Calculated properties

a free-standing (101) film of 6 cation layers cut from tetragonal (P42/nmc) Hf0.5Zr0.5O2, indexed on a 3.6 × 3.6 × 5.2 Å cell, Hf and Zr in alternate planes, bare, doped with 1 Ta for Hf and 1 N for O per 45 Å² cell, dopants in the second cation layer by PBEsol on r2SCAN+rVV10 geometries (remark: the same calculation in r2SCAN+rVV10 missed its lab check; the doped film is only metastable; the doped film is only metastable with the dopants in the middle) → segregation energy from the film's middle (negative if favorable) -0.290 eV per Ta